Calculated properties

TASK on r²SCAN+rVV10 geometries run on shorted metal-ferroelectric-metal structure of Pca2_1 Hf0.5Zr0.5O2(001) with W(110) as top and bottom electrodes, 8 cation planes thick, ordered alloy, bcc W strained to fit the film, abrupt single-domain model, polarization counted from cubic fluorite, with 1/2 O added and 1/2 H added for each outermost cation at its top interface (remark: not checked against measurements; such voltages were far off in lab checks, mostly with the wrong sign) finished: built-in voltage Vbi (top minus bottom electron barrier, D = 0) = -0.05 V
TASK on r²SCAN+rVV10 geometries run on a shorted capacitor of polar (Pca21) Hf0.5Zr0.5O2 (001) between Mo(110) electrodes, 8 cation planes thick, ordered alloy, bcc Mo strained to fit the film, abrupt single-domain model, polarization counted from cubic fluorite, with W in place of all the outermost cations and 1 O added for each outermost cation at its top interface (remark: not checked against measurements; such voltages were far off in lab checks, mostly with the wrong sign) finished: built-in voltage Vbi (top minus bottom electron barrier, D = 0) = 0.43 V
RPBE on r²SCAN+rVV10 geometries run on wurtzite Al0.67Sc0.33N(0001) film sandwiched between two Al(111) electrodes under short-circuit boundary conditions, 8 cation planes thick, ordered alloy with zigzag chains of the rarer cation, fcc Al strained to fit the film, abrupt single-domain model, with 1 N added for each outermost cation at its top interface (remark: not checked against measurements; an electrode reconstructed; a band edge is near the Fermi level in r2SCAN+rVV10, so carriers may spill into the film; such voltages were far off in lab checks, mostly with the wrong sign) finished: built-in voltage Vbi (top minus bottom electron barrier, D = 0) = -0.08 V
RPBE on r²SCAN+rVV10 geometries run on wurtzite Al0.67Sc0.33N(0001) film sandwiched between two Pt(111) electrodes under short-circuit boundary conditions, 8 cation planes thick, ordered alloy with zigzag chains of the rarer cation, fcc Pt strained to fit the film, abrupt single-domain model, with 1/3 N removed for each outermost cation at its top interface (remark: not checked against measurements; a band edge may be pinned at the Fermi level; such voltages were far off in lab checks, mostly with the wrong sign) finished: built-in voltage Vbi (top minus bottom electron barrier, D = 0) = -0.92 V
TASK on r²SCAN+rVV10 geometries run on shorted metal-ferroelectric-metal structure of Pca2_1 Hf0.5Zr0.5O2(111) with Ru(0001) as top and bottom electrodes, 6 cation planes thick, ordered alloy, hcp Ru strained to fit the film, abrupt single-domain model, polarization counted from cubic fluorite, with 1/2 O removed and 1/2 F added for each outermost cation at its top interface (remark: not checked against measurements; such voltages were far off in lab checks, mostly with the wrong sign) finished: built-in voltage Vbi (top minus bottom electron barrier, D = 0) = -0.17 V
r²SCAN+rVV10 run on (0001)-oriented wurtzite Al0.67Sc0.33N between short-circuited titanium-terminated TiN(111) electrodes, 8 cation planes thick, ordered alloy with zigzag chains of the rarer cation, rock-salt TiN strained to fit the film, abrupt single-domain model, with 1 N added for each outermost cation at its top interface (remark: not checked against measurements; the electrode is strained by up to 5.6%; an electrode reconstructed; such voltages were far off in lab checks, mostly with the wrong sign) finished: built-in voltage Vbi (top minus bottom electron barrier, D = 0) = 0.88 V
PBEsol on r²SCAN+rVV10 geometries run on metal-ferroelectric-metal stack of (001)-oriented P4mm PbTiO3 and Pt(001) electrodes at zero bias, 17 cation planes thick, ending in TiO2, fcc Pt strained to fit the film, abrupt single-domain model, with Zr in place of all the outermost cations at its top interface (remark: not checked against measurements; a band edge is near the Fermi level in r2SCAN+rVV10, so carriers may spill into the film; such voltages were far off in lab checks, mostly with the wrong sign) finished: built-in voltage Vbi (top minus bottom electron barrier, D = 0) = 0.35 V
RPBE on r²SCAN+rVV10 geometries run on shorted capacitor of polar (Pca21) Hf0.5Zr0.5O2 (001) on Ti-ended TiN(111) and under W(110), 8 cation planes thick, ordered alloy, rock-salt TiN and bcc W strained to fit the film, abrupt single-domain model, polarization counted from cubic fluorite (remark: not checked against measurements; such voltages were far off in lab checks, mostly with the wrong sign) finished: built-in voltage Vbi (top minus bottom electron barrier, D = 0) = 0.74 V